Computed values

With rev-vdW-DF2, we obtain for AlO$_6$Sr$_2$Zr in Fm$\bar{3}$m an electronic DOS in a window of about ±0.4 eV centered on the Fermi energy of 0.471 states/eV per atom. Calculations on Cu$_\text{Rh}$ (next to 1 P) in ordered RhNiAs$_{0.5}$P$_{0.5}$ in P4mm (1 of 8 replaced) with GGA-PBEsol yield an electronic DOS in a window of about ±0.4 eV centered on the Fermi energy of 0.389 states/eV per atom. With r²SCAN+rVV10, we obtain for a neutral Cu vacancy (site 2 of 2) in Ni3Cu4 in I4/mmm (35-atom cell) an electronic DOS in a window of about ±0.4 eV centered on the Fermi energy of 0.806 states/eV per atom and a largest on-site spin moment of 0.693 μB. With r²SCAN, we obtain for neutral Sc$_\text{Ga}$ in Ga$_3$PdRh$_2$Sc$_3$ in P31m (cell size N$_{atoms}$ = 27) an electronic DOS in a window of about ±0.4 eV centered on the Fermi energy of 0.608 states/eV per atom.